Calculated properties

[r2SCAN] ZnPtO3 (R-3), at 300 K: intragranular κ_lat along the a axis (grain size 100 nm) = 8.6 W m⁻¹ K⁻¹, b-axis κph within one 100 nm crystallite = 8.6 W m⁻¹ K⁻¹, c-axis lattice thermal conductivity of a single 100 nm grain = 4.6 W m⁻¹ K⁻¹
[r²SCAN+rVV10] BiZnSr2P (P21/m), at a temperature of 600 K: intragranular κ_lat along the a axis (grain size 100 nm) = 0.52 W m⁻¹ K⁻¹, b-axis κph within one 100 nm crystallite = 1.1 W m⁻¹ K⁻¹, c-axis lattice thermal conductivity of a single 100 nm grain = 0.47 W m⁻¹ K⁻¹